According to GGA-PBE, AlAsO4 [P-421m] has a mean electron effective mass of 0.33 m_e.